Crystal & Symmetry & System & Theory & DOS near E$_F$ (about ±0.2 eV) [states/eV per atom] \\
\hline
titanium & P6/mmm & (0001) face, 9.3 Å thick film & DFT-PBE & 1.085 \\